First-principles data

Task: estimate the Stillinger-Weber (force field) result for Zn7HgSeTe7 [#6] (uniaxially strained by -2% along [001]).
Answer: volume 28 A^3/atom